Calculated properties

When AgCo2CuO4 (P-6m2) is calculated with DFT (r2SCAN), the hole eff. mass (directional harmonic avg.) is 5.234 m₀, the G_Hill is 64.93 GPa, the polycrystalline Young's modulus (Hill) is 175.4 GPa, the elastic stiffness c11 is 313.8 GPa and the elastic stiffness c12 is 99.61 GPa.
When Be4PbSSe4 (I-4m2) is calculated with DFT (r2SCAN), the hole eff. mass (directional harmonic avg.) is 0.473 m₀.
We ran DFT (r2SCAN) on CsKCa2P2 (P4mm) and found that its hole eff. mass (directional harmonic avg.) is 0.836 m₀.
We ran r2SCAN+rVV10 on AlGa4N5 (R3m) and found that its hole eff. mass (directional harmonic avg.) is 0.482 m₀.
When Li2Na2P2Sr (R-3m) is calculated with DFT (r2SCAN) (remark: doubtful), the hole eff. mass (directional harmonic avg.) is 0.489 m₀.
We ran DFT-PBEsol on BeHgMgTe3 (Imm2) and found that its hole eff. mass (directional harmonic avg.) is 0.226 m₀, its G_Hill is 16.55 GPa, its polycrystalline Young's modulus (Hill) is 44.20 GPa, its Poisson's ratio from the Hill-averaged bulk and shear moduli is 0.336 and its longitudinal acoustic velocity (polycrystalline average) is 3.406 km s⁻¹.
When BeCd2Se3 (P3m1) is calculated with DFT (r2SCAN), the hole eff. mass (directional harmonic avg.) is 0.357 m₀.
We ran mBEEF on Mg2Pb5Se2Te5 (R3m) (remark: doubtful: the gap is so narrow that the bands may be inverted) and found that its hole eff. mass (directional harmonic avg.) is 0.978 m₀.
We ran DFT (r2SCAN) on GeMg4O8Si (F-43m) and found that its hole eff. mass (directional harmonic avg.) is 2.158 m₀, its highest phonon frequency at q = 0 for the cell used in the calculation is 803.7 cm^-1 and its energy relative to the composition-weighted average of Mg2SiO4 and Mg2GeO4 in their Fd-3m forms is 4.629 meV per atom.
When CdTe5Zn4 (P3m1) is calculated with DFT (r2SCAN), the hole eff. mass (directional harmonic avg.) is 0.371 m₀.
When AgBr2Li3 (I4/mmm) is calculated with DFT-PBEsol, the hole eff. mass (directional harmonic avg.) is 0.061 m₀, the G_Hill is 14.69 GPa, the polycrystalline Young's modulus (Hill) is 37.13 GPa, the elastic stiffness c11 is 47.66 GPa and the elastic stiffness c12 is 22.84 GPa.
When BaBrPSr (R3m) is calculated with DFT-PBEsol (remark: doubtful), the hole eff. mass (directional harmonic avg.) is 1.686 m₀.
When KLaRbS3TeY (Pm) is calculated with DFT (r2SCAN), the hole eff. mass (directional harmonic avg.) is 0.573 m₀, the highest phonon frequency at q = 0 for the cell used in the calculation is 248.3 cm^-1 and the energy relative to the composition-weighted average of KRbLaYTe4 and KRbLaYS4 in their P2/m forms is 17.62 meV per atom.
We ran SOGGA on SSeTe2W2 (P1) and found that its hole eff. mass (directional harmonic avg.) is 1.182 m₀.
When KLaRbS2Te2Y (P2/m) is calculated with EV93, the hole eff. mass (directional harmonic avg.) is 0.487 m₀.
We ran MS2 on BaPtS6 (P-1) (remark: doubtful) and found that its hole eff. mass (directional harmonic avg.) is 1.288 m₀.